Task: estimate the PBE0-D3(BJ) on r²SCAN+rVV10 geometries result for the reaction Si-O + H2 → Si-H + H-O of one molecule with one Si-O bond in a-SiO_x with x = 1.75 (simulation cell: Si$_{40}$O$_{70}$) (single typical site: bond length 1.61 Å, Si under attack with 4 O neighbors, departing O with 2 Si neighbors and a bond angle of 123°) (remark: the glass is a bond-switching model).
Answer: calculated gap of the cell at Γ (before the molecule comes) 6.37 eV, calculated gap of the cell at Γ (with the molecule beside it, before it reacts) 6.37 eV and calculated gap of the cell at Γ (in the product) 6.43 eV

Task: estimate the PBE0-D3(BJ)/SMD//B3LYP-D4 result for the aqueous cleavage of the Ge-O bond of Ge(GeH3)(OH)2-OGeH3 (a cluster model of germanium's native oxide) by HF (3 further explicit waters, etchant at 1 mol/L, associative path) (remark: this method missed its lab check).
Answer: Gibbs energy of the product complex relative to the separated reactants (25 °C) 12.5 kJ/mol

Q: What does TASK give for a Ga vacancy near the interface of HfO2 on GaAs(110) (1.1 Å into the GaAs from interface 2, the lower (110) face of GaAs against HfO2, at a site bonded to 3 As + 1 O) (remark: one site in one model; the defect moves or rebonds away from this site; the same calculation in HSE06 missed its lab check)?
A: The effective correlation energy U (charge 0) is 0.39 eV.

Task: estimate the HSE06 result for a Hf dopant on an Y site paired with a missing O atom in C-type yttria (charge 0, spin 1/2, on the Y site with 6 O at a mean 2.28 Å, about C1 symmetry, nucleus: Y with 5 O at 2.27 to 2.34 Å, 3.92 Å from the atom with the most spin) (remark: hardly checked against measurements for such a metal; the orbital term is left out, and may be large; the isotropic part lacks core polarization).
Answer: isotropic ⁸⁹Y hyperfine coupling a -63.7 MHz and axial ⁸⁹Y hyperfine coupling b (A∥ = a + 2b) -3.04 MHz

Q: What does r2SCAN give for Ga substituting for Al at the Σ7 (321)[-111] symmetric tilt grain boundary in fcc Al (one Ga atom per 0.30 nm² of boundary, pulled along its normal at 0 K with the lateral lattice held, 52-site bicrystal 4.9 Å across at its narrowest with boundaries 14 Å apart, strain counted from the clean bicrystal's length, tension positive) (remark: not fully relaxed)?
A: The normal stress (at 27% strain) is 6.2 GPa.

Q: What does RPBE on rescaled r²SCAN geometries give for Ar trapped at a vacancy of Au in purple gold (AuAl$_2$) [Fm$\bar{3}$m] (Ar in 8-fold Al coordination) (remark: not checked against measurements)?
A: The binding energy of interstitial Ar to the vacancy (positive if they attract, without zero-point energy) is 1.94 eV and the binding energy of interstitial Ar to the vacancy (positive if they attract, with zero-point energy from r2SCAN) is 1.95 eV.

Task: estimate the RPA@PBEsol//r²SCAN+rVV10 result for the reaction OH(surface) + HCl(g) → Cl(surface) + H2O(g) on Ge(100)-(2×1) with mixed OH/H termination (one OH and one H on every dimer, all OH on a common side of the row) in which 1.6 OH/nm² have been swapped for Cl (1.28 nm² surface cell) (remark: r2SCAN+rVV10 missed its lab check on metals).
Answer: mean reaction energy (from zero up to this coverage) -0.60 eV

Q: What does PBEsol on HSE06 geometries give for a substitutional Mo atom in diamond (carbon) (charge -1, spin 1/2, about D2d symmetry, nucleus: C with 3 C at 1.50 Å and 1 Mo at 1.86 Å, 1.86 Å from the atom with the most spin, mean of 4 alike)?
A: The isotropic ¹³C hyperfine coupling a is -10.4 MHz, the axial ¹³C hyperfine coupling b (A∥ = a + 2b) is 0.78 MHz and the net spin on the atom (in its Voronoi cell) is 0.024 electrons.

Task: estimate the HSE06-D3(BJ)//r²SCAN+rVV10 result for the ligand transfer Cl* + CH3COOH → CH3COO* + HCl, which hands CH3COO to a top Cu atom (originally bonded to 3 Cl) on (110) surface of CuCl (1.60 nm² surface cell) (remark: r2SCAN+rVV10 missed its lab check on barriers; no saddle was found; the ligand ends on another atom; the product has a lower form; the whole slab distorted, so it may not be the real surface).
Answer: activation barrier (from the adsorbed state) 1.92 eV

Task: estimate the HSE06 (partly with r²SCAN force constants) + T-matrix and Boltzmann transport result for B on Hf's site in monoclinic HfO2 [P21/c] (charge +3, B relaxed off the site, like an interstitial beside a vacancy, no free-carrier scattering, 1e20 defects/cm³) (remark: the same calculation in r2SCAN missed its lab check on dopants that give free carriers; the host's anharmonic force constants fit less well than usual).
Answer: mean phonon-defect scattering rate from the mass change alone (1.5 THz) 0.85 ns⁻¹, mean phonon-defect scattering rate from the mass change alone (2 THz) 2.5 ns⁻¹, mean phonon-defect scattering rate from the mass change alone (3 THz) 14 ns⁻¹, mean phonon-defect scattering rate from the mass change alone (4 THz) 38 ns⁻¹, mean phonon-defect scattering rate from the mass change alone (6 THz) 53 ns⁻¹ and mean phonon-defect scattering rate from the mass change alone (8 THz) 17 ns⁻¹

Q: What does optB86b-vdW on r²SCAN geometries give for Os on Ti's site in Ti2AlN [P63/mmc] (remark: not checked against measurements)?
A: The solution energy (against bulk Os and bulk Ti) is 2.73 eV.

Task: estimate the ωB97M-V/C-PCM//B3LYP-D4 result for the reaction of water with SiF$_3$–CH$_2$Si(OH)$_3$ (model compound for SiC or SiCO) that cleaves the Si–C linkage in aqueous solution (+3 explicit H2O, pure H2O, associative) (remark: this method missed its lab check; the change with temperature is unreliable).
Answer: log10 of the Eyring rate per bond in s⁻¹ (80 °C, in pure water) -12.9 and log10 of the Eyring rate per bond in s⁻¹ (160 °C, in pure water) -9.7